Simulation summary

Compound, Space group, Case, Theory, Remark, Result
FeRhPtAl, "Pmmm, #47", at 3 GPa, r2SCAN+rVV10, -, electronic density of states near the Fermi level (within about 0.2 eV) 0.598 states/eV per atom; mean magnitude of the group velocity on the Fermi surface 3.375 10⁵ m/s; degree of spin polarisation around E_F -72.62 %; largest local spin magnetic moment μ_spin 3.240 Bohr magnetons
B3As3N8, Pm, on the lattice of B3V3N8, GGA-PBE, -, computed minimum direct energy gap 1.013 eV
FeCoAgPb, "F-43m, #216", -, r²SCAN, -, computed electronic band gap 0.0 eV
L21 FeCo2Si, -, -, GGA-PBE, -, computed electronic band gap 0.0 eV
SnWO5, "I4mm, #107", -, MACE-MPA-0 (machine-learned potential), -, atomic volume 19 Å³ per atom
L12 Fe3Ni, -, +0.5% uniaxial strain along [001], EAM (force field), -, energy difference ΔE with respect to the unstrained lattice 0.068 meV/atom; σ_uniaxial (tensile > 0) 0.423 GPa
PbSi3C2Ge2, Cmm2, -, DFT-LDA, -, electronic density of states near the Fermi level (within about 0.2 eV) 0.278 states/eV per atom
SnO2, "I4/m, #87", -1.6% uniaxial strain along [001], vdW-DF-cx, -, energy difference ΔE with respect to the unstrained lattice 2.974 meV/atom; σ_uniaxial (tensile > 0) -3.742 GPa
ordered Sn0.1Si0.4Ge0.5, "I-4m2, #119", -3.6% biaxial strain in the (001) plane, PET-OMat-S (machine-learned potential), -, "energy difference ΔE with respect to the unstrained lattice 23.75 meV/atom; average in-plane normal stress (+ tensile, − compressive) -4.667 GPa"
Sb2Ge2S5, -, isolated sheet, HSEsol, -, E_vac − E_CBM 4.9 eV
Nb, "Fm-3m, #225", -, GGA-PBE, doubtful: the cell is unstable against strain in DFT, elastic constant C11 -16.90 GPa; elastic constant C12 256.2 GPa; elastic constant C44 -53.76 GPa
AlAg, "R-3m, #166", on the lattice of AlCu, r²SCAN, -, electronic density of states near the Fermi level (within about 0.2 eV) 0.288 states/eV per atom; mean magnitude of the group velocity on the Fermi surface 8.643 10⁵ m/s
Zr4In2CN, P-3m1, on the lattice of Ti4In2CN, GGA-PBEsol, -, electronic density of states near the Fermi level (within about 0.2 eV) 0.332 states/eV per atom
SnSi5Ge6, "Cm, #8", "+1% uniaxial strain along [010], other dimensions held", MACE-MPA-0 (machine-learned potential), -, energy difference ΔE with respect to the unstrained lattice 0.832 meV/atom; σ_uniaxial (tensile > 0) 1.161 GPa
ordered Sn0.5Ge0.5O2, "Pmn21, #31", -, MS2, -, directional harmonic mean hole mass ⟨1/m_h*⟩⁻¹ 1.494 m_e
ordered Si0.5Ge0.5, "Cm, #8", +3% uniaxial strain along [100], GLLB-SC, -, computed minimum direct energy gap 0.526 eV
YIn2N3, C2/c, -, mBJ, -, CBM effective mass 0.20 m_e
GaAlAs2, P3m1, "+2% biaxial strain in the (0001) plane, other dimensions held", GGA-PBEsol, -, nearest-neighbor distance averaged over all atoms 2.490 Å; minimum first-shell distance around Ga 2.491 Å; longest Ga bond length in the first coordination shell 2.502 Å
Cu2ZnTiS4, I-42m, -, r²SCAN, -, atomic volume 19 Å³ per atom
Sn2C3Si3, "Cm, #8", "+2.25% uniaxial strain along [001], other dimensions held", r²SCAN, -, computed electronic band gap 0.0 eV
Pt3Cd, "Pm-3m, #221", -, r²SCAN, -, Voigt-Reuss-Hill Poisson ratio ν_VRH 0.374; longitudinal sound velocity v_l (polycrystalline) 4.005 km s⁻¹; transverse elastic wave velocity in the polycrystal 1.794 km s⁻¹; Debye temperature Θ_D from the average sound velocity 238.4 K
FeCoPd, "P3m1, #156", -, EAM (force field), -, K_0 165 GPa
GdRuNiSi2, "I-4m2, #119", -, GGA-PBE, -, electronic density of states near the Fermi level (within about 0.2 eV) 0.525 states/eV per atom; degree of spin polarisation around E_F 1.16 %; largest local spin magnetic moment μ_spin 6.802 Bohr magnetons
La7Fe4Ni12, I-42m, -, GGA-PBE, -, largest local spin magnetic moment μ_spin 2.270 Bohr magnetons